Computed values

Task: estimate the r²SCAN+U result for fluorite-type cobalt difluoride.
Answer: conduction-band effective mass 7.90 m₀

Task: estimate the r2SCAN result for Ag₃InF₆ (R-3c).
Answer: conduction-band effective mass 0.48 m₀